First-principles data

| Compound | Symmetry | Method | Bulk modulus [GPa] |
|---|---|---|---|
| rhombohedral VMg4O5 | R-3m, no. 166 | r²SCAN+U | 170 |